formula  space group  theory  remark  result
Sr2TiO4 (001)/ZnAl2O4 (100) interface  -  r2SCAN+rVV10  -  shortest interfacial contact distance 1.72 Å; interfacial dipole energy -1.81 eV
a-MgO0.86N0.1/GaN  -  r²SCAN  a learned potential made the glass  gate dielectric density 2.93 g/cm3; gate dielectric optical permittivity ε_opt 3.14
Li (100)/MgCN2 (01-12) interface  -  r2SCAN+rVV10  this method failed a lab check: work of separation  work of separation (WoS) 0.385 J m⁻²
TmTl (110)/HoTl (110) interface, fit 2  -  r2SCAN+rVV10  -  work of separation (WoS) 1.90 J m⁻²; shortest interfacial contact distance 3.05 Å; work function difference (TmTl minus HoTl) 0.0269 eV
P4/mmm MnPt(001) on Fmmm Rb2P3(011)  -  r2SCAN+rVV10 with HSE06 band edges  this method failed a lab check: a barrier's change between two metals on one substrate  Φ_Bn 0.937 eV; Φ_Bp 0.420 eV
TiC (100)/AlP (110) interface  -  r2SCAN+rVV10  this method failed a lab check: work of separation  work of separation (WoS) 1.39 J m⁻²
LiZnN (110)/cubic CdSe (110)  -  r2SCAN+rVV10 with HSE06 band edges  -  hole barrier from LiZnN into CdSe 0.304 eV; electron barrier from CdSe into LiZnN 0.813 eV
TiN (100)/LaOF (101) interface, fit 2  -  r2SCAN+rVV10  this method failed a lab check: work of separation  work of separation (WoS) 0.728 J m⁻²
Cu (111)/WSe2 (0001) interface  -  r2SCAN+rVV10  -  shortest interfacial contact distance 2.58 Å; interfacial dipole energy 0.761 eV
TiGe2 (001)/CaSe (100) interface  -  r2SCAN+rVV10  this method failed a lab check: work of separation  work of separation (WoS) 0.882 J m⁻²
InxGa1−xAs (x = 0.25)/In0.3125Al0.1875Ga0.5As, coherently strained to (001)-oriented In0.375Al0.625As  -  HSE06 + spin-orbit coupling  -  electron barrier from In0.25Ga0.75As into In0.3125Al0.1875Ga0.5As 0.206 eV; hole barrier from In0.25Ga0.75As into In0.3125Al0.1875Ga0.5As 0.139 eV; calculated E_g(In0.25Ga0.75As) 0.750 eV; calculated E_g(In0.3125Al0.1875Ga0.5As) 1.10 eV
IrLu on top of a-HfO2  -  r²SCAN  a learned potential made the glass; this method failed a lab check: effective work function on HfO₂  Φ_m,eff 3.54 eV
DyH2 (111)/Cu3Al (001) interface  -  r2SCAN+rVV10  -  work of separation (WoS) 2.02 J m⁻²; shortest interfacial contact distance 1.72 Å; work function difference (DyH2 minus Cu3Al) -1.89 eV
BaCuScTe3  Cmcm, orthorhombic  r²SCAN  -  total magnetic moment per atom 0.00 μ_B/atom
Ir (111)/monolayer BiOCl junction  -  r2SCAN+rVV10  -  ideal work of separation (unrelaxed) 0.439 J m⁻²; interfacial separation d_int 2.94 Å; contact work function 5.62 eV; vacuum level (VL) shift due to the added sheet -0.723 eV
Ag3AsS4 (010)/PbTi3O7 (001) interface  -  r2SCAN+rVV10  -  work of separation (WoS) 0.646 J m⁻²; shortest interfacial contact distance 2.37 Å; interfacial dipole energy -0.232 eV